Calculated properties

When a B$_{Al}$-C$_{N}$ pair in wurtzite AlN [P6$_{3}$mc] (charge +2, spin 1/2, about Cs symmetry, nucleus: N with 1 B at 1.51 Å and 3 Al at 1.92 to 2.00 Å, 2.57 Å from the atom with the most spin, mean of 2 alike) is calculated with DD-PBE0 on HSE06 geometries (remark: the sign means little, as η is near 1), the quadrupolar coupling constant C$_{Q}$ for nitrogen-14 is -1.21 MHz.